Calculated properties

SnPtS₂Se₂ (Pm), neutral antisite platinum on the sulfur sublattice (next to 1 Pt and 2 Sn), 24-atom cell, from the pure elements; r²SCAN+rVV10 (remark: doubtful: the cell, or its vacuum, may be too small for this result); formation energy 1.1 eV
B6P5As (Cm), neutral As-on-P antisite (site 5 of 5), 36-atom cell, from the pure elements; PBEsol; formation energy 0.9 eV
InGaAlP₃ (P3m1), neutral phosphorus-site vacancy (next to 3 Al and 1 Ga), 24-atom cell, from the pure elements; PBEsol (remark: doubtful); formation energy 3.8 eV
ordered In₀.₅Ga₀.₂₅Al₀.₂₅As (P4̄2m), neutral antisite aluminum on the indium sublattice, 32-atom cell, from the pure elements; PBE; formation energy -0.5 eV
Zn2GaAl3O8 (R-3m), neutral Zn vacancy, 28-atom cell, from the pure elements; revPBE+D3(BJ); formation energy 6.8 eV
InAlO3 (P63/mmc), neutral O vacancy (3-fold site), 30-atom cell, from the pure elements; MACE-MPA-0 (machine-learned potential); formation energy 6.6 eV
LaFeSi (P4/nmm), neutral Si vacancy, 24-atom cell, from the pure elements; PBE (remark: doubtful: it includes the strain energy of another functional's geometry); formation energy 3.8 eV
Lu2LaIn5Ga4 (Pmm2), neutral La-on-In antisite (site 5 of 5), 24-atom cell, from the pure elements; revPBE (remark: doubtful: it includes the strain energy of another functional's geometry); formation energy 1.1 eV
Ga₆P₃Sb₂As (P1), neutral antisite arsenic on the antimony sublattice, 48-atom cell, from the pure elements; MACE-MPA-0 (machine-learned potential); formation energy -0.5 eV
anti-rutile Ti₂N, neutral titanium-site vacancy, 24-atom cell, N-rich; PBEsol (remark: doubtful: it includes the strain energy of another functional's geometry); formation energy 1.9 eV
D022 ZrAl₃, neutral aluminum-site vacancy (site 2 of 2), 36-atom cell, Al-rich; MACE-MPA-0 (machine-learned potential); formation energy 2.1 eV
ordered InP₀.₂As₀.₈ (Cm), neutral interstitial hydrogen, 30-atom cell, from the pure elements; LDA (remark: doubtful: it includes the strain energy of another functional's geometry); formation energy 0.7 eV